formula & space group & method & remark & bulk modulus [GPa] \\
\hline
Y$_2$HfO$_3$ (yttrium hafnium oxide) & I4/mmm, tetragonal & DFT (PBEsol) & - & 161 \\
PoGa$_2$S$_4$ & I4/m, tetragonal & DFT (PBEsol) & - & 21 \\
K$_2$LiSb (potassium lithium antimonide) & R3m, rhombohedral & PET-MAD-S 1.6 (machine-learned potential) & - & 14 \\
Ca$_3$Sn$_2$Cu$_2$As$_4$ (calcium tin copper arsenide) & P$\bar{3}$m1, trigonal & DFT (PBEsol) & - & 51 \\
NbW$_3$TiC$_5$ (niobium tungsten titanium carbide) & P3m1, trigonal & PET-OMat-S (machine-learned potential) & - & 315 \\
VNbAs2P2 & Cm & DFT (PBEsol) & - & 149 \\
NaAu$_2$Cl$_3$ (sodium gold chloride) & I4/mmm, tetragonal & PET-OMat-S (machine-learned potential) & doubtful: it relaxed to a cell whose proportions differ from the given one's by over 8% & 13 \\
WMo2Ru5 & Fmm2 & PET-OMAD-S (machine-learned potential) & - & 299 \\
BeAg2SnTe3Se & P1 & MACE-MPA-0 (machine-learned potential) & - & 41 \\
Sc-Au-In compound ScAuIn & F$\bar{4}$3m, cubic & DFT-LDA & - & 106 \\
Ir-Cu compound Ir$_3$Cu & Pmmm, orthorhombic & DFT (PBEsol) & - & 327 \\
AgIn$_3$P$_2$Se$_2$ & P$\bar{4}$m2, tetragonal & DFT-LDA & - & 64 \\
Mn2BiS & R-3m & DFT (PBEsol) & - & 67 \\
Mg$_2$YNbO$_6$ (magnesium yttrium niobium oxide) & R3, rhombohedral & DFT (PBEsol) & - & 142 \\
Nb4VZn & Amm2 & DFT (PBEsol) & - & 176 \\
Cu$_3$SbS$_4$ & P$\bar{4}$3m, cubic & SevenNet-l3i5 (machine-learned potential) & - & 68 \\
V-Cr compound V$_7$Cr & P$\bar{4}$m2, tetragonal & DFT (PBEsol) & - & 203 \\
HfMoNi$_2$Ge$_4$ (hafnium molybdenum nickel germanide) & P4mm, tetragonal & PET-OMat-S (machine-learned potential) & - & 139 \\
Hg$_2$MgSSe$_2$ & P3m1, trigonal & PET-MAD-S 1.6 (machine-learned potential) & - & 49 \\
K$_2$HgTe (potassium mercury telluride) & Fm$\bar{3}$m, cubic & DFT (PBEsol) & - & 17 \\
ordered Ba$_{0.75}$Sr$_{0.25}$Si$_2$ & R32, rhombohedral & PET-OMAD-S (machine-learned potential) & - & 53 \\
La-Y-Cu-Ga compound LaYCu$_2$Ga$_6$ & Amm2, orthorhombic & DFT (PBEsol) & - & 92 \\
TiV$_3$C$_2$N$_2$ & I4/mmm, tetragonal & PET-MAD-S 1.6 (machine-learned potential) & - & 250 \\
Ca$_3$S$_2$Se & P$\bar{3}$m1, trigonal & PET-MAD-S 1.6 (machine-learned potential) & - & 56 \\
Ca$_2$PbS$_3$ (calcium lead sulfide) & P$\bar{3}$m1, trigonal & DFT (PBEsol) & - & 61 \\
Zn$_3$Se$_2$Te & P3m1, trigonal & DFT (PBEsol) & - & 59 \\
Ca$_2$PdCuP$_2$ (calcium palladium copper phosphide) & P$\bar{6}$m2, hexagonal & MACE-MPA-0 (machine-learned potential) & - & 73 \\
Hf4InAl & P-6m2 & DFT (PBEsol) & - & 118 \\
Rh-Pd-Zn compound RhPd$_3$Zn$_4$ & P4/mmm, tetragonal & PET-OMat-S (machine-learned potential) & - & 146 \\
Sc-Pt-Cu-Zn compound ScPtCuZn & F$\bar{4}$3m, cubic & DFT (PBEsol) & - & 140 \\
Ga6AlSb7 & I-4m2 & DFT (PBEsol) & - & 52 \\
In$_2$SbSe & P4/mmm, tetragonal & DFT (PBEsol) & - & 59 \\